- Ag<sub>2</sub>PdSn in #6: PBE+SOC (remark: doubtful: it includes the strain energy of another functional's geometry) formation energy -0.16 eV/atom
- MoWO<sub>6</sub> in #99: HSE06@PBE calculated band gap 1.81 eV
- Ba<sub>3</sub>SrO<sub>4</sub> in #221, +2.25% [110]/[001] shear strain: PBE0@PBE calculated band gap 4.40 eV
- layered hexagonal AlN in #194, +2.4% [0001] uniaxial strain: GGA-PBE mean electronic relative permittivity 4.704, long-wavelength refractive index (mean over directions) 2.169, birefringence (extraordinary less ordinary index) 0.148; vs observed: unstrained AlN (P63mc): electronic permittivity 4.6; unstrained AlN (wurtzite, P63mc): refractive index 2.15 (300 K, infrared)